revPBE+D3 run on Bi₂Sb₂Se₃Te₃ (C2/m) (remark: doubtful: it includes the strain energy of another functional's geometry) finished: excess enthalpy over a mechanical mixture of C2/m Sb₄Se₃Te₃ and C2/m Bi₄Se₃Te₃ = -3.374 meV per atom